Simulation summary

Mn2CoSi3 (Cmmm), +4.5% uniaxial strain along [100], other dimensions held; DFT (r2SCAN); average nearest-neighbor distance: 2.429 Å; d_min(Co–first shell): 2.419 Å; longest Co–X distance (X = first-shell neighbor): 2.578 Å
Al2Ba3In4 (C2/m, no. 12), on the lattice of Sr3Al2In4; DFT (PBEsol); average nearest-neighbor distance: 2.960 Å; average first-shell bond length around the Ba site: 3.531 Å